Calculated properties

1. Ta-V-Rh compound Ta3V3Rh2 in R32, neutral vacancy on the rhodium sublattice, 32-atom supercell, elemental reference states: hybrid DFT (HSE06) (remark: doubtful: it includes the strain energy of another functional's geometry) E_form 5.80 eV